Computed values

Compound	Method	Mean interatomic distance between gadolinium and its 8 nearest neighbouring atoms [angstrom]
M'-gadolinium orthotantalate	PBEsol	2.388